Simulation summary

According to DFT-r2SCAN, an O atom (bonded to 1 In, 1 Ga and 1 Zn; 2.68 Å from the defect) at an O vacancy (charge +2; the missing O was bonded to 1 In and 2 Ga; nearest metals Ga at 1.9 Å, Ga at 2.2 Å, In at 2.7 Å, Ga at 3.2 Å and Zn at 3.5 Å) in InGaZnO4 (amorphous, low density, 5.24 g/cm³) (remark: such values missed their lab check; a learned potential made the glass) has a C_Q(¹⁷O) of 5.34 MHz and an EFG asymmetry parameter η of 0.69.